First-principles data

r²SCAN run on Co₄Zn intermetallic in I4/m, (110) surface plane, 3.9 Å thin film finished: surface energy per unit area = 2.63 J/m^2
LDA run on FePt2Ni in I-4m2, (100) surface, 7.4 Å film (remark: doubtful: it includes the strain energy of another functional's geometry) finished: surface energy per unit area = 2.54 J/m^2
PBEsol run on La₆IrCo intermetallic in R3̄, (101̄0) surface plane, 7.8 Å thin film finished: surface energy per unit area = 0.66 J/m^2
EAM (force field) run on Pt₃PdNi₄ intermetallic in P4mm, (110) surface plane, 5.7 Å thin film finished: surface energy per unit area = 2.24 J/m^2
LDA run on NiCu3 in Pmmn, (001) surface, 8.6 Å film (remark: doubtful: it includes the strain energy of another functional's geometry) finished: surface energy per unit area = 1.98 J/m^2
SG4 run on ThAsS in P4/nmm, (101) surface, 3.6 Å film (remark: doubtful: it includes the strain energy of another functional's geometry) finished: surface energy per unit area = 1.05 J/m^2
rev-vdW-DF2 run on HfPtSi in P21/m, (010) surface, 3.9 Å film (remark: doubtful: it includes the strain energy of another functional's geometry) finished: surface energy per unit area = 2.42 J/m^2
r2SCAN+rVV10 run on Cr₃NAs in I4/mcm, (100) surface plane, 5.3 Å thin film (remark: doubtful: the cells may be in different spin or electronic states, so their differences needn't come from the stated change) finished: surface energy per unit area = 0.85 J/m^2
HSE06 run on CaZrIr₂Al intermetallic in I4̄m2, (100) surface plane, 6.3 Å thin film (remark: doubtful: it includes the strain energy of another functional's geometry) finished: surface energy per unit area = 1.46 J/m^2
PET-MAD-S 1.6 (machine-learned potential) run on CaZn₃Al intermetallic in I4mm, (100) surface plane, 4.2 Å thin film finished: surface energy per unit area = 1.03 J/m^2
LDA run on PdAu₂ intermetallic in R3̄m, (112̄0) surface plane, 4.3 Å thin film (remark: doubtful: it includes the strain energy of another functional's geometry) finished: surface energy per unit area = 1.97 J/m^2
PBEsol run on Ti₂PdCu₂Zn₂ intermetallic in R3̄m, (101̄1) surface plane, 10.8 Å thin film finished: surface energy per unit area = 2.28 J/m^2
HSE06 run on Ti₄Ru₅Ga intermetallic in P4/mmm, (110) surface plane, 6.5 Å thin film (remark: doubtful: it includes the strain energy of another functional's geometry) finished: surface energy per unit area = 2.91 J/m^2
HSE06 run on yttrium iridium silicide YIrSi in Pnma, (010) surface plane, 4.2 Å thin film (remark: doubtful: it includes the strain energy of another functional's geometry) finished: surface energy per unit area = 1.67 J/m^2
r²SCAN run on CaSc4Ni5 in P4/mmm, (110) surface, 6.7 Å film finished: surface energy per unit area = 1.33 J/m^2
PET-OMAD-S (machine-learned potential) run on NbRh in P21/m, (110) surface, 9.5 Å film finished: surface energy per unit area = 2.25 J/m^2
PBEsol run on W₃Mo intermetallic in I4/mmm, (100) surface plane, 8.9 Å thin film finished: surface energy per unit area = 3.46 J/m^2
BEEF-vdW run on TaW₅ intermetallic in C2/m, (100) surface plane, 9.5 Å thin film (remark: doubtful: it includes the strain energy of another functional's geometry) finished: surface energy per unit area = 4.21 J/m^2
PBEsol run on SrLaGa₂ intermetallic in P2₁/m, (010) surface plane, 8.7 Å thin film finished: surface energy per unit area = 0.93 J/m^2
mBEEF run on rubidium chromium selenide RbCrSe₂ in R3̄m, (112̄0) surface plane, 7.6 Å thin film (remark: doubtful: it includes the strain energy of another functional's geometry) finished: surface energy per unit area = 0.37 J/m^2
PBEsol run on Au3In in Pmmn, (001) surface, 15.4 Å film finished: surface energy per unit area = 0.74 J/m^2
PBEsol run on hafnium chromium phosphide HfCrP in P6̄2m, (101̄0) surface plane, 11.4 Å thin film finished: surface energy per unit area = 2.64 J/m^2
PET-OMat-S (machine-learned potential) run on scandium zirconium selenide ScZrSe in P4/nmm, (100) surface plane, 11.3 Å thin film finished: surface energy per unit area = 1.19 J/m^2
PET-OMat-S (machine-learned potential) run on CoAgAl₂ intermetallic in P3̄m1, (112̄0) surface plane, 8.5 Å thin film finished: surface energy per unit area = 1.32 J/m^2